First-principles data

Co2YB2 in Fddd | HISS+SOC | density of states N(E) averaged over approximately E_F ± 0.2 eV 0.278 states/eV per atom
ordered GeS0.75Te0.25 in C2/c | PET-OMat-S (machine-learned potential) (remark: doubtful: it relaxed to a cell whose proportions differ from the given one's by over 8%; without LO-TO splitting) | maximum zone-center phonon frequency (no LO-TO splitting) 270 cm-1
NbW2S5Te in P3m1 | optB88-vdW | enthalpy of formation -0.90 eV atom⁻¹
ZnCd2S2Se in P3m1, at a pressure of 6 GPa | r²SCAN | directional harmonic mean hole mass ⟨1/m_h*⟩⁻¹ 0.375 m₀
Nb2TiZr3Ge4 in Amm2 | rev-vdW-DF2 | density of states N(E) averaged over approximately E_F ± 0.2 eV 0.478 states/eV per atom
Ce2Se2BrCl in P-4m2, uniaxial strain ∥ [001]: +2% | OFR2 | magnetic moment 0.33 μ_B/atom
Li2CN2 in I4/mmm, -0.5% biaxial strain in the (001) plane | optB88-vdW | effective mass of electrons 0.81 m₀
CuGePS in R3m, +4.5% shear, axes [0001] and [1-100] | HSE (remark: doubtful) | theoretical E_gap 0.61 eV